First-principles data

r2SCAN+U gives V2O3F3 in P1 a volume per atom of 12.5 Å^3/atom. DFT-r2SCAN predicts that NaTl5Pb5 in Cm, no. 8 has a modulus of rigidity of 8 GPa and a Young's modulus (Y) of 22 GPa.